DFT results

At the LAK on r²SCAN geometries level, an O atom (bonded to 2 In and 2 Zn at 1.96 to 2.15 Å) in reduced-density amorphous InGaZnO4 (ρ = 5.53 g cm⁻³) (quenched structure 6, no defects) (remark: such values missed their lab check; a learned potential made the glass; the sign means little, as η is near 1) shows a C_Q(¹⁷O) of -2.35 MHz.